First-principles data

[DD-PBE0] one F atom replacing one O atom in a-InGaZnO4, at an O site originally bonded to Zn at 1.96 Å, In at 2.03 Å, In at 2.08 Å, Fermi level at the conduction band minimum, against ½F2 and ½O2 (remark: a learned potential made the glass; not checked against measurements; one site in one model): formation energy in charge state +1 = -0.31 eV
[rev-vdW-DF2] Si-terminated NbSi2(10-12) with an adlayer of SiCl, 1.53 nm² cell: work function at a coverage of 7.8 per nm² = 5.52 eV, average Bader charge per adsorbate at a coverage of 7.8 nm⁻² = -0.13 e, work function at a coverage of 8.5 per nm² = 5.47 eV, average Bader charge per adsorbate at a coverage of 8.5 nm⁻² = -0.13 e
[r²SCAN on HSE06 geometries] Hf1 O2 (Pca21, no. 29), V_O center, charge +1, spin 1/2, on the O site with 3 Hf at a mean 2.10 Å, about C1 symmetry, nucleus: Hf with 6 O at 2.03 to 2.18 Å, 3.9 Å from the atom with the most spin (remark: the electron may be partly the host's own): atomic spin population (Voronoi partitioning) = 0.183 electrons
[ωB97M-V/SMD//B3LYP-D4] the aqueous cleavage of the In-Sb bond of In(OH)2(H2O)-SbH2 (a cluster model of InSb) by HCl, 3 further explicit waters, etchant at 1 mol/L, its parts already together, a path on which the metal first binds the new group (remark: this method missed its lab check; includes the metal's uptake of water; the metal may hold too few waters): electronic complexation energy (reactant complex minus separated reactants) = -126.5 kJ/mol, ΔE‡_el (separated reactants → TS1, In-Cl bond formation) = -115.5 kJ/mol, electronic energy of the first intermediate (bond intact, new non-water ligand on the metal) relative to the separated reactants = -139.5 kJ/mol, electronic energy ΔE of the second TS (transfer of 3 H) measured from the separated reactants = 0.1 kJ/mol, electronic energy ΔE of intermediate 2 measured from the isolated reactants, with the bond retained and a new non-aqua ligand on the metal = -55.1 kJ/mol, Eel(product complex) − Eel(separated reactants) = -68.0 kJ/mol
[PBE0-D3(BJ)/SMD//B3LYP-D4] H3PO4-assisted hydrolysis of the B-O bond in BF2-OSi(OH)3 (a borosilicate glass cluster model) in aqueous solution, 3 further explicit waters, etchant at 1 mol/L, associative path (remark: this method missed its lab check; in ωB97M-V/SMD it lies below a neighboring minimum, so is no barrier from that side): G(TS2, 2 H transfers) − G(separated reactants) at 25 °C = -23.2 kJ/mol
[HSE06] a Si dangling bond (backed by two O and one Si) with added OH near the interface of SiO2 on Si(110), 1.4 Å into the amorphous SiO2 from interface 1 (remark: one site in one model; shallow levels aren't counted; a lower structure may be missing): defect charge stable across the Si bandgap = 0.00 e
[B2GP-PLYP-D3(BJ)//ωB97X-D3(BJ)] gas-phase MoOCl(NH2) fragmentation yielding MoOCl and NH2 (remark: not checked against measurements; a ground state's spin is unsure): bond cleavage energy at 0 K = 3.74 eV
[rev-vdW-DF2] hydroxylated (1-102) surface of α-Al2O3 at OH coverages of 4.1 nm⁻² (terminal) and 4.1 nm⁻² (bridging), band of the O-H stretch of OH bonded to Al (5 modes per cell), 1.2 nm² cell (remark: not checked against measurements): absolute IR intensity A per cell (E-field perpendicular to the surface) = 76 km/mol